Calculated properties

Formula & Space group & Method & Result \\
\hline
Ba₆PtAu₂P & No. 146 & r²SCAN & Fermi-level density of states g(E_F) in the presence of SOC 0.87 per eV per atom \\
TiIrAl & No. 194 & r²SCAN & Fermi-level density of states g(E_F) in the presence of SOC 0.47 per eV per atom; cohesive energy with SOC 5.73 eV atom⁻¹ \\
BaBi₄Cu₃O₁₂ & No. 204 & r2SCAN+U & Fermi-level density of states g(E_F) in the presence of SOC 0.12 per eV per atom \\
ordered SnTe₀.₈S₀.₂ & No. 139 & r2SCAN+rVV10 & Fermi-level density of states g(E_F) in the presence of SOC 0.05 per eV per atom \\
Sr3Au4In2Ga2 & P-3m1 & r²SCAN & Fermi-level density of states g(E_F) in the presence of SOC 0.54 per eV per atom \\
YbPtAl & No. 62 & r²SCAN & Fermi-level density of states g(E_F) in the presence of SOC 1.82 per eV per atom \\
A15 Ta₃Sb & - & r²SCAN & Fermi-level density of states g(E_F) in the presence of SOC 0.25 per eV per atom \\
Au₄Sn₂GeBi & No. 139 & r²SCAN & Fermi-level density of states g(E_F) in the presence of SOC 0.45 per eV per atom \\
CoPt2O6 & P-31m & r2SCAN+U & Fermi-level density of states g(E_F) in the presence of SOC 0.28 per eV per atom \\
L21 MgNi₂Sn & - & r²SCAN & Fermi-level density of states g(E_F) in the presence of SOC 0.48 per eV per atom \\
MgAuZn₂ & No. 59 & r²SCAN & Fermi-level density of states g(E_F) in the presence of SOC 0.20 per eV per atom \\
WNi2Ir2 & C2/m & r²SCAN & Fermi-level density of states g(E_F) in the presence of SOC 1.18 per eV per atom; cohesive energy with SOC 6.04 eV atom⁻¹ \\